[r2SCAN+rVV10] gaseous bis(1-dimethylamino-2-methyl-2-propoxo)germanium (Ge(dmamp)2), Ge atom (bonded to 2 O and N), isolated gas-phase molecule: shortest Ge–O bond = 1.85 Å, longest Ge–O bond length = 1.88 Å, r(Ge-N) = 2.29 Å